Computed values

Ni at the Pt position in Pd1 Pt2 Ti2 in P4/mbm (1 out of 12) was studied in HSEsol, where its density of states within about 0.4 eV of the Fermi energy equals 0.369 states/eV per atom. Within vdW-DF-cx, a neutral vacant Pt site in La2 Pt2 Y1 in P4/mbm (30-atom supercell) is found to have a density of states within about 0.4 eV of the Fermi energy of 1.017 states/eV per atom. Al at the Pt position (next to 9 Cu and 3 Pt) in Cu1 Pt1 in Pmc21 (1 out of 12) was studied in r2SCAN, where its density of states within about 0.4 eV of the Fermi energy equals 0.546 states/eV per atom. A neutral Cu antisite on the Rh site (11-fold site) in Cu1 Rh2 Sn2 in Pmma (30-atom supercell) was studied in HISS, where its density of states within about 0.4 eV of the Fermi energy equals 0.302 states/eV per atom. Within r2SCAN, a neutral N antisite on the C site (next to 3 Hf and 3 V) in C2 Hf5 N4 V1 in P3m1 (48-atom supercell) (remark: doubtful: the cells may differ in a second way, such as a distortion that only some of them made, so their differences needn't come from the stated change) is found to have a density of states within about 0.4 eV of the Fermi energy of 0.273 states/eV per atom. Within PBEsol, Sn at the As position in ordered Sc5Sb1.5As1.5 in P-62m (1 out of 6) is found to have a density of states within about 0.4 eV of the Fermi energy of 0.799 states/eV per atom. Ag substituting for Cu (site 1 of 2) in SrCu3 in R-3m (8.33% Ag) was studied in r2SCAN, where its density of states within about 0.4 eV of the Fermi energy equals 0.366 states/eV per atom. Fe4Pt5Pd in P4/mmm was studied in LAK, where its density of states within about 0.4 eV of the Fermi energy equals 0.622 states/eV per atom, its electron spin polarization in an energy window around EF equals -51.26 % and its maximum atom-resolved spin moment equals 3.363 μ_B. In1 Ir1 O6 Sr2 in C2/m was studied in r2SCAN, where its density of states within about 0.4 eV of the Fermi energy equals 0.333 states/eV per atom, its electron spin polarization in an energy window around EF equals -90.65 % and its maximum atom-resolved spin moment equals 0.971 μ_B. A neutral Sb vacancy in Mg3Pd4Sb in R-3m (32-atom cell) was studied in HSE06, where its density of states within about 0.4 eV of the Fermi energy equals 0.296 states/eV per atom. Within LAK, a neutral Hf antisite on the Ti site in ordered Hf0.5Ti0.5N in P63/mmc (32-atom supercell) is found to have a density of states within about 0.4 eV of the Fermi energy of 0.103 states/eV per atom. Within GFN1-xTB (tight binding), N at the S position (site 2 of 2) in S2 Se6 Ta1 W3 in P3m1 (1 out of 6) is found to have a density of states within about 0.4 eV of the Fermi energy of 0.468 states/eV per atom. Within PBEsol, a neutral vacant Pb site (9-fold site) in F1 Pb3 Sr5 in Fmmm (36-atom supercell) is found to have a density of states within about 0.4 eV of the Fermi energy of 0.540 states/eV per atom. Cu3Sn in P63/mmc was studied in LDA, where its density of states within about 0.4 eV of the Fermi energy equals 0.262 states/eV per atom. A neutral vacant Hg site in Hg1 S3 Sn2 in I4/mmm (30-atom supercell) was studied in MS1, where its density of states within about 0.4 eV of the Fermi energy equals 0.239 states/eV per atom. Zr at the Mo position in alpha-MoB2 in P6/mmm (x_Zr = 12.5%) was studied in r2SCAN, where its density of states within about 0.4 eV of the Fermi energy equals 0.431 states/eV per atom. A neutral Al antisite on the Ta site in Al3 Co1 Ta2 in R-3m (24-atom supercell) was studied in HSE06, where its density of states within about 0.4 eV of the Fermi energy equals 0.440 states/eV per atom. Li at the Cu position in Al3 Ba1 Cu2 in P6/mmm (1 out of 12) was studied in SG4, where its density of states within about 0.4 eV of the Fermi energy equals 0.367 states/eV per atom. Within PBEsol, Ru at the Co position (13-fold site) in Co2 Fe4 Ni1 Pd1 in P4mm (x_Ru = 25%) (remark: doubtful) is found to have a density of states within about 0.4 eV of the Fermi energy of 1.161 states/eV per atom, an electron spin polarization in an energy window around EF of -12.54 % and a M_tot per cell of 22.91 μ_B. Ag at the Si position in Ni1 Si2 in Fm-3m (1 out of 16) was studied in PBEsol, where its density of states within about 0.4 eV of the Fermi energy equals 0.249 states/eV per atom. ordered W0.5Mo2.5Al in P-4m2 was studied in rVV10, where its density of states within about 0.4 eV of the Fermi energy equals 0.439 states/eV per atom. Se at the Sb position (site 3 of 3) in As2 Ga4 In1 Sb3 in R3m (1 out of 9) was studied in PBEsol (remark: doubtful: it relaxed to a cell whose proportions differ from the given one's by over 8%), where its density of states within about 0.4 eV of the Fermi energy equals 0.152 states/eV per atom. Au3 Ca2 Ga4 In1 in P-4m2 was studied in r2SCAN, where its density of states within about 0.4 eV of the Fermi energy equals 0.381 states/eV per atom. A neutral vacant Mg site in Ga1 Mg1 Pt5 in P4/mmm (28-atom supercell) was studied in N12, where its density of states within about 0.4 eV of the Fermi energy equals 0.803 states/eV per atom.